Computed values

* Ta-Cr compound Ta4Cr9 (R-3m, No. 166): r²SCAN density of states at the Fermi level with spin-orbit coupling 0.67 per eV per atom, cohesive energy including spin-orbit coupling 4.58 eV atom⁻¹
* Ca-Pt-Ga compound Ca2Pt2Ga (C2/c, No. 15): r²SCAN heat of formation -1.05 eV atom⁻¹
* Sc6IrSb2 (scandium iridium antimonide) (P-62m, No. 189): r²SCAN K0 83 GPa
* perovskite LiNiH3: r²SCAN average Bader charge of Li 0.90 e, average Bader charge of Ni 0.23 e, average Bader charge of H -0.38 e
* C16H14CdN4O2Se2 (P21/c, No. 14): r2SCAN+rVV10 mh at 4° to [100] 4.4 m0, effective hole mass along a direction tilted 4° from the normal to the a–b plane 14 m0, effective mass of holes in the b direction 19 m0
* Ti-Ta-W compound TiTa2W8 (C2/m, No. 12): r²SCAN minimum W–W interatomic distance 2.72 Å, dNN(Ti–W) 2.74 Å, dNN(Ta–W) 2.76 Å
* Ca-Ir-Pd-Ga compound Ca2Ir3PdGa4 (P-4m2, No. 115): r²SCAN volume 18.2 A^3/atom
* La4AsS3 (I4/mmm, No. 139): r2SCAN+rVV10 heat of formation -2.32 eV atom⁻¹
* PuOF (P4/nmm): r²SCAN hole eff. mass (ab plane) 7.0 m0
* Mg-Au compound MgAu10 (C2/m, No. 12): r²SCAN Au 5d electron count per atom (filled states) 9.8, occupied Au 5d band centre relative to EF -4.41 eV
* CsPb2InCl8 (cesium lead indium chloride) (P-1, No. 2): r2SCAN+rVV10 volume 28.5 A^3/atom
* Hf3Zr3MnSb2 (hafnium zirconium manganese antimonide) (P-62m, No. 189): r²SCAN K0 115 GPa